First-principles data

According to r²SCAN+rVV10, a free-standing (101) film of 8 cation layers cut from tetragonal (P42/nmc) ZrO2 (indexed on a 3.6 × 3.6 × 5.2 Å cell, in-plane lattice relaxed, with areas as cut, bare) (remark: not checked against measurements) has a lower principal in-plane strain from the bulk's lattice (positive if tensile) of -2.35 %, a higher principal in-plane strain from the bulk's lattice (positive if tensile) of -1.49 % and an energy gained by relaxing the in-plane lattice of 16.7 meV per cation.
According to r²SCAN+rVV10, a freestanding Hf0.5Zr0.5O2 membrane with (101) faces and 8 cation layers, derived from the polar oIII polymorph (Pca2_1) (polar axis c, Hf and Zr in alternate planes, in-plane lattice relaxed, with areas as cut, bare, faces named by its polarization as cut) (remark: not checked against measurements; the film left that phase as it relaxed, and what it became depends on the search) has a lower principal in-plane strain from the bulk's lattice (positive if tensile) of -10.09 %, a higher principal in-plane strain from the bulk's lattice (positive if tensile) of 4.80 % and an energy gained by relaxing the in-plane lattice of 212.7 meV per cation.
At the r²SCAN+rVV10 level, an M-phase (P21/c) HfO2 (111) film with 8 layers of metal ions and vacuum on both sides (in-plane lattice relaxed, with areas as cut, bare) (remark: not checked against measurements) shows a lower principal in-plane strain from the bulk's lattice (positive if tensile) of -1.42 %, a higher principal in-plane strain from the bulk's lattice (positive if tensile) of 0.06 % and an energy gained by relaxing the in-plane lattice of 7.1 meV per cation.
At the r²SCAN+rVV10 level, a free-standing wurtzite (P6_3mc) ZnO(10-10) slab with 6 cation layers (in-plane lattice relaxed, with areas as cut, bare) (remark: not checked against measurements) shows a lower principal in-plane strain from the bulk's lattice (positive if tensile) of 0.57 %, a higher principal in-plane strain from the bulk's lattice (positive if tensile) of 1.25 % and an energy gained by relaxing the in-plane lattice of 2.2 meV per cation.